free-standing single layer of 1T-SnSe2 with one adsorbed palladium atom by HSE06 (remark: such sites, shapes and spins missed their lab check) => h_Pd above the outer atomic plane (q = +1) 0.22 angstrom, Bader charge of the Pd atom in charge state +1 0.00 e, net spin magnetic moment (q = 0) 0.0 μ_B, dNN(Pd–Se), q = 0 2.46 angstrom, h_Pd above the outer atomic plane (q = 0) 0.23 angstrom, Bader charge of the Pd atom in charge state 0 -0.11 e